Simulation summary

two-atom system of uncharged Co and Mo in free space, lowest electronic state found, relative to the separate atoms | scalar-relativistic LDA (remark: not checked against measurements) | interaction energy (0.6 Å apart) 987.7 eV | interaction energy (0.7 Å apart) 528.2 eV | interaction energy (0.8 Å apart) 292.1 eV | interaction energy (0.9 Å apart) 167.1 eV | interaction energy (1 Å apart) 96.97 eV | interaction energy (1.1 Å apart) 55.59 eV
an isolated pair of neutral Ag and Re atoms, lowest electronic state found, relative to the separate atoms | scalar-relativistic r2SCAN (remark: not checked against measurements) | interaction energy (0.9 Å apart) 415.8 eV | interaction energy (1 Å apart) 254.2 eV
an isolated pair of neutral Ti and Ni atoms, lowest electronic state found, relative to the separate atoms | scalar-relativistic CCSD(T) (remark: not checked against measurements) | interaction energy (0.6 Å apart) 551.0 eV | interaction energy (0.7 Å apart) 298.7 eV | interaction energy (0.8 Å apart) 172.2 eV | interaction energy (0.9 Å apart) 102.9 eV | interaction energy (1 Å apart) 61.18 eV | interaction energy (1.1 Å apart) 35.49 eV
an isolated pair of neutral Cd and Cs atoms, lowest electronic state found, relative to the separate atoms | scalar-relativistic MP2 (remark: not checked against measurements) | interaction energy (2.8 Å apart) 1.099 eV | interaction energy (3 Å apart) 0.624 eV | interaction energy (3.25 Å apart) 0.281 eV | interaction energy (3.5 Å apart) 0.103 eV | interaction energy (3.75 Å apart) 0.016 eV
an isolated pair of neutral Al and Y atoms, lowest electronic state found, relative to the separate atoms | scalar-relativistic ωB97M-V (remark: not checked against measurements) | interaction energy (0.2 Å apart) 9531.7 eV | interaction energy (0.25 Å apart) 5896.0 eV | interaction energy (0.3 Å apart) 3839.6 eV | interaction energy (0.35 Å apart) 2631.4 eV | interaction energy (0.4 Å apart) 1887.2 eV | interaction energy (0.45 Å apart) 1397.7 eV
an isolated pair of neutral S and Ga atoms, lowest electronic state found, relative to the separate atoms | scalar-relativistic LDA (remark: not checked against measurements) | interaction energy (0.2 Å apart) 9351.4 eV | interaction energy (0.25 Å apart) 5822.6 eV | interaction energy (0.3 Å apart) 3761.2 eV | interaction energy (0.35 Å apart) 2529.1 eV | interaction energy (0.4 Å apart) 1773.4 eV | interaction energy (0.45 Å apart) 1291.7 eV
an isolated pair of neutral Al and W atoms, lowest electronic state found, relative to the separate atoms | scalar-relativistic ωB97M-V (remark: not checked against measurements) | interaction energy (0.25 Å apart) 9069.7 eV | interaction energy (0.3 Å apart) 5757.3 eV | interaction energy (0.35 Å apart) 3845.8 eV | interaction energy (0.4 Å apart) 2675.9 eV | interaction energy (0.45 Å apart) 1911.1 eV | interaction energy (0.5 Å apart) 1384.1 eV
two-atom system of uncharged Mg and Ge in free space, lowest electronic state found, relative to the separate atoms | scalar-relativistic LDA (remark: not checked against measurements) | interaction energy (1.8 Å apart) 2.032 eV | interaction energy (2 Å apart) -0.082 eV | interaction energy (2.2 Å apart) -1.062 eV | interaction energy (2.4 Å apart) -1.419 eV
two-atom system of uncharged Cd and Hg in free space, lowest electronic state found, relative to the separate atoms | scalar-relativistic PBE0 (remark: not checked against measurements) | interaction energy (1.5 Å apart) 41.23 eV | interaction energy (1.6 Å apart) 27.32 eV | interaction energy (1.8 Å apart) 12.03 eV | interaction energy (2 Å apart) 5.326 eV | interaction energy (2.2 Å apart) 2.356 eV | interaction energy (2.4 Å apart) 1.026 eV
two-atom system of uncharged Ag and In in free space, lowest electronic state found, relative to the separate atoms | scalar-relativistic ωB97M-V (remark: not checked against measurements) | interaction energy (0.35 Å apart) 8834.5 eV | interaction energy (0.4 Å apart) 6093.4 eV | interaction energy (0.45 Å apart) 4402.2 eV | interaction energy (0.5 Å apart) 3279.0 eV | interaction energy (0.6 Å apart) 1870.5 eV | interaction energy (0.7 Å apart) 1071.5 eV
two-atom system of uncharged He and Re in free space, lowest electronic state found, relative to the separate atoms | scalar-relativistic MP2 (remark: not checked against measurements; lacks spin-orbit coupling, which matters here) | interaction energy (3.25 Å apart) 0.034 eV
two-atom system of uncharged Sc and Co in free space, lowest electronic state found, relative to the separate atoms | scalar-relativistic PBE0 (remark: not checked against measurements) | interaction energy (1.1 Å apart) 29.94 eV | interaction energy (1.2 Å apart) 15.74 eV | interaction energy (1.3 Å apart) 7.391 eV | interaction energy (1.4 Å apart) 2.726 eV | interaction energy (1.5 Å apart) 0.296 eV | interaction energy (1.6 Å apart) -0.834 eV
two-atom system of uncharged Br and Y in free space, lowest electronic state found, relative to the separate atoms | scalar-relativistic LDA (remark: not checked against measurements) | interaction energy (2.2 Å apart) -4.616 eV
an isolated pair of neutral O and In atoms, lowest electronic state found, relative to the separate atoms | scalar-relativistic PBE0 (remark: not checked against measurements) | interaction energy (1.8 Å apart) -3.313 eV
two-atom system of uncharged He and Cu in free space, lowest electronic state found, relative to the separate atoms | scalar-relativistic Hartree-Fock (remark: not checked against measurements) | interaction energy (2 Å apart) 0.666 eV | interaction energy (2.2 Å apart) 0.530 eV | interaction energy (2.4 Å apart) 0.333 eV | interaction energy (2.6 Å apart) 0.210 eV | interaction energy (2.8 Å apart) 0.131 eV
an isolated pair of neutral N and Ca atoms, lowest electronic state found, relative to the separate atoms | scalar-relativistic PBE0 (remark: not checked against measurements; the basis may hold a barely bound electron too tightly) | interaction energy (0.5 Å apart) 382.7 eV
two-atom system of uncharged Ti and Cs in free space, lowest electronic state found, relative to the separate atoms | scalar-relativistic Hartree-Fock (remark: not checked against measurements) | interaction energy (2.2 Å apart) 4.410 eV | interaction energy (2.4 Å apart) 2.909 eV | interaction energy (2.6 Å apart) 2.110 eV | interaction energy (2.8 Å apart) 1.644 eV
two-atom system of uncharged He and Cr in free space, lowest electronic state found, relative to the separate atoms | scalar-relativistic LDA (remark: not checked against measurements) | interaction energy (2 Å apart) 0.226 eV | interaction energy (2.2 Å apart) 0.130 eV | interaction energy (2.4 Å apart) 0.072 eV | interaction energy (2.6 Å apart) 0.035 eV | interaction energy (2.8 Å apart) 0.012 eV
an isolated pair of neutral P and Ga atoms, lowest electronic state found, relative to the separate atoms | scalar-relativistic MP2 (remark: not checked against measurements) | interaction energy (1.1 Å apart) 42.49 eV | interaction energy (1.2 Å apart) 27.42 eV | interaction energy (1.3 Å apart) 17.26 eV | interaction energy (1.4 Å apart) 10.35 eV | interaction energy (1.5 Å apart) 5.695 eV | interaction energy (1.6 Å apart) 2.635 eV
two-atom system of uncharged Li and Cu in free space, lowest electronic state found, relative to the separate atoms | scalar-relativistic Hartree-Fock (remark: not checked against measurements) | interaction energy (0.7 Å apart) 65.73 eV | interaction energy (0.8 Å apart) 39.73 eV | interaction energy (0.9 Å apart) 24.64 eV | interaction energy (1 Å apart) 15.78 eV | interaction energy (1.1 Å apart) 10.52 eV | interaction energy (1.2 Å apart) 7.244 eV
two-atom system of uncharged B and I in free space, lowest electronic state found, relative to the separate atoms | scalar-relativistic Hartree-Fock (remark: not checked against measurements) | interaction energy (0.5 Å apart) 605.5 eV | interaction energy (0.6 Å apart) 355.1 eV | interaction energy (0.7 Å apart) 216.8 eV | interaction energy (0.8 Å apart) 138.8 eV | interaction energy (0.9 Å apart) 92.40 eV | interaction energy (1 Å apart) 62.42 eV
two-atom system of uncharged V and Cr in free space, lowest electronic state found, relative to the separate atoms | scalar-relativistic PBE0 (remark: not checked against measurements) | interaction energy (1.8 Å apart) -0.266 eV
an isolated pair of neutral He atoms, lowest electronic state found, relative to the separate atoms | scalar-relativistic LDA (remark: the same calculation in r2SCAN missed its lab check on noble gases' repulsion below 80 eV) | interaction energy (2 Å apart) 0.012 eV | interaction energy (2.2 Å apart) -0.006 eV
two-atom system of uncharged Be and Si in free space, lowest electronic state found, relative to the separate atoms | scalar-relativistic r2SCAN (remark: not checked against measurements) | interaction energy (0.6 Å apart) 111.2 eV | interaction energy (0.7 Å apart) 68.72 eV | interaction energy (0.8 Å apart) 45.07 eV | interaction energy (0.9 Å apart) 31.02 eV | interaction energy (1 Å apart) 22.00 eV | interaction energy (1.1 Å apart) 15.77 eV
two-atom system of uncharged Sn and Ba in free space, lowest electronic state found, relative to the separate atoms | scalar-relativistic r2SCAN (remark: not checked against measurements) | interaction energy (0.8 Å apart) 770.1 eV | interaction energy (0.9 Å apart) 490.1 eV | interaction energy (1 Å apart) 314.4 eV | interaction energy (1.1 Å apart) 206.9 eV | interaction energy (1.2 Å apart) 140.2 eV | interaction energy (1.3 Å apart) 97.04 eV
two-atom system of uncharged Li and F in free space, lowest electronic state found, relative to the separate atoms | scalar-relativistic PBE0 (remark: not checked against measurements) | interaction energy (1.2 Å apart) -3.648 eV
two-atom system of uncharged H and Ne in free space, lowest electronic state found, relative to the separate atoms | scalar-relativistic PBE0 (remark: not checked against measurements) | interaction energy (0.25 Å apart) 168.3 eV | interaction energy (0.3 Å apart) 109.5 eV | interaction energy (0.35 Å apart) 73.20 eV | interaction energy (0.4 Å apart) 50.08 eV | interaction energy (0.45 Å apart) 35.04 eV | interaction energy (0.5 Å apart) 25.08 eV
two-atom system of uncharged Sb and Re in free space, lowest electronic state found, relative to the separate atoms | scalar-relativistic CCSD(T) (remark: not checked against measurements; lacks spin-orbit coupling, which matters here) | interaction energy (1.1 Å apart) 193.1 eV | interaction energy (1.2 Å apart) 126.2 eV | interaction energy (1.3 Å apart) 82.97 eV | interaction energy (1.4 Å apart) 55.11 eV | interaction energy (1.5 Å apart) 36.37 eV | interaction energy (1.6 Å apart) 23.38 eV
two-atom system of uncharged O and F in free space, lowest electronic state found, relative to the separate atoms | scalar-relativistic ωB97M-V (remark: not checked against measurements) | interaction energy (0.3 Å apart) 771.1 eV | interaction energy (0.35 Å apart) 535.2 eV | interaction energy (0.4 Å apart) 374.7 eV | interaction energy (0.45 Å apart) 264.5 eV | interaction energy (0.5 Å apart) 187.4 eV | interaction energy (0.6 Å apart) 94.91 eV
two-atom system of uncharged Si and Pt in free space, lowest electronic state found, relative to the separate atoms | scalar-relativistic Hartree-Fock (remark: not checked against measurements) | interaction energy (0.25 Å apart) 10169.7 eV | interaction energy (0.3 Å apart) 6507.6 eV | interaction energy (0.35 Å apart) 4375.8 eV | interaction energy (0.4 Å apart) 3047.6 eV | interaction energy (0.45 Å apart) 2165.9 eV | interaction energy (0.5 Å apart) 1565.6 eV
two-atom system of uncharged Al and In in free space, lowest electronic state found, relative to the separate atoms | scalar-relativistic MP2 (remark: not checked against measurements) | interaction energy (1.1 Å apart) 68.05 eV | interaction energy (1.2 Å apart) 44.60 eV | interaction energy (1.3 Å apart) 29.84 eV | interaction energy (1.4 Å apart) 20.21 eV | interaction energy (1.5 Å apart) 13.73 eV | interaction energy (1.6 Å apart) 9.269 eV
two-atom system of uncharged C and Kr in free space, lowest electronic state found, relative to the separate atoms | scalar-relativistic ωB97M-V (remark: not checked against measurements) | interaction energy (0.125 Å apart) 10187.9 eV | interaction energy (0.15 Å apart) 7342.4 eV | interaction energy (0.2 Å apart) 4225.1 eV | interaction energy (0.25 Å apart) 2712.5 eV | interaction energy (0.3 Å apart) 1860.6 eV | interaction energy (0.35 Å apart) 1289.7 eV